Simulation summary

According to PBEsol, PtAs (P3̄m1) has a net magnetization of 0.00 μ_B/atom.
According to HSE06, YV3O9 (C2/c) has a net magnetization of 0.00 μ_B/atom.
According to r2SCAN, In₄K₂O₇ (P3̄1m) has a net magnetization of 0.00 μ_B/atom.
According to r2SCAN+U, MgFeC₂O₆ (R3̄) (remark: the magnetic order is undecided) has a net magnetization of 0.00 μ_B/atom.
At the r2SCAN level, Ca5Ni9As7 (P-6) shows a net magnetization of 0.00 μ_B/atom.
According to r2SCAN, YGe64 (P-43m) has a net magnetization of 0.00 μ_B/atom.
At the r2SCAN level, Ag2(NO3)Br (Pnma) shows a net magnetization of 0.00 μ_B/atom.
According to r2SCAN+rVV10, Sr2PdGa (R3m) has a net magnetization of 0.00 μ_B/atom.
At the r2SCAN level, Al₂OsCo (P4/mmm) shows a net magnetization of 0.00 μ_B/atom.
At the rev-vdW-DF2 level, 2H-TaS₂ shows a net magnetization of 0.00 μ_B/atom.
According to r2SCAN, Pd3Cu3Ga2 (Pmmm) has a net magnetization of 0.00 μ_B/atom.
At the r2SCAN level, Mn2Fe3Al4 (I4/mmm) shows a net magnetization of 0.00 μ_B/atom.
According to r2SCAN, MoAs₄ (C2/c) has a net magnetization of 0.00 μ_B/atom.
According to r2SCAN, MgPd2Al (P4/mmm) has a net magnetization of 0.00 μ_B/atom.
According to r2SCAN+rVV10, AlCuSiSe₄ (I4̄) has a net magnetization of 0.00 μ_B/atom.
At the r2SCAN+rVV10 level, SnPd₂As (P2₁/c) shows a net magnetization of 0.00 μ_B/atom.
At the r2SCAN level, Mn3Fe3Cu2 (Pmmm) (remark: the magnetic order is undecided) shows a net magnetization of 1.41 μ_B/atom.
According to r2SCAN, AlGa₆La₂ (P3̄m1) has a net magnetization of 0.00 μ_B/atom.
According to r2SCAN, GdIr3B2 (P6/mmm) (remark: the magnetic order is undecided) has a net magnetization of 0.00 μ_B/atom.
According to r2SCAN+U, V₇OsBa₂₄O₄₀ (I4̄m2) (remark: the magnetic order is undecided) has a net magnetization of 0.10 μ_B/atom.
At the r2SCAN level, In₇Te₁₀ (R32) shows a net magnetization of 0.00 μ_B/atom.
According to r2SCAN, Al₅Ag₂Sr (Immm) has a net magnetization of 0.00 μ_B/atom.
At the r2SCAN+D4 level, Nb₃SeS₃ (P6₃/m) shows a net magnetization of 0.00 μ_B/atom.
According to r2SCAN, SnHgCu₂Te₂Se₂ (C2) has a net magnetization of 0.00 μ_B/atom.
At the r2SCAN level, Pt₈MgCa₃ (R3̄m) shows a net magnetization of 0.00 μ_B/atom.
At the HSE06 level, α-LaB₃O₆ shows a net magnetization of 0.00 μ_B/atom.
According to r2SCAN+U, Pt₄CoCu₄La₁₆Ba₇O₄₀ (P1) (remark: the magnetic order is undecided) has a net magnetization of 0.01 μ_B/atom.
At the PBE0 level, β-Ga₂O₃ shows a net magnetization of 0.00 μ_B/atom.
At the r2SCAN level, Cu₄USi₂ (Pnnm) shows a net magnetization of 0.00 μ_B/atom.
According to r2SCAN, CuLu₂KS₄ (Cmcm) has a net magnetization of 0.00 μ_B/atom.
According to r2SCAN+rVV10, SnGe₂O₆ (P3̄1m) has a net magnetization of 0.00 μ_B/atom.
According to r2SCAN, Zr (Fm-3m) has a net magnetization of 0.00 μ_B/atom.